PBE+D3(BJ) gives I substituting for Se in Zn2SSe (P3m1) (under +1% of biaxial strain in the (0001) plane, 25% I) a calculated largest energy gap near the Fermi level of 1.259 eV and a calculated E_gap (HOMO-LUMO) of 0.000 eV.